DFT results

RPBE//rev-vdW-DF2 gives SiCl₃CH₃_ads → SiCl₂CH₃_ads + Cl_ads on silicon-terminated NbSi₂(101̄2) (remark: not checked against measurements) a Δ_rE for separately adsorbed species of -0.38 eV.
r2SCAN+rVV10//rev-vdW-DF2 gives the reaction Rh(C2H4)2(Cp)* → Rh(cyclo[CCHCHCHCH])(C2H4)2* + H* on Rh(111) (remark: this method puts whole depositions too far uphill; the slab's lower magnetic state isn't used) a Δ_rE for separately adsorbed species of -1.95 eV.